Computed values

## triclinic ordered Ag<sub>2</sub>BiSbTe<sub>0.5</sub>Se<sub>3.5</sub> [P1], short dopant–dopant distance
r2SCAN meta-GGA results
shortest Te···Te pair distance d<sub>min</sub>: 3.868 Å